compound & system & functional & remark & binding energy (positive if bound) relative to interstitial H 4.1 Å into the amorphous SiO2 (Fermi level at mid-gap of amorphous InGaZnO4) [eV] \\
\hline
missing O atom with H added, near the boundary of amorphous SiO2 on amorphous InGaZnO4 & z = 0.3 Å into amorphous SiO2, with z = 0 at interface 1 & hybrid DFT (HSE06) & one site in one model; a nearby site is lower; a lower state of another sort isn't counted; the passivant doesn't stay bonded at the defect; binding against interstitial H probably comes from the glass's unlike sites, not an attraction; its depth differs with its charge; not checked against measurements & 0.44 \\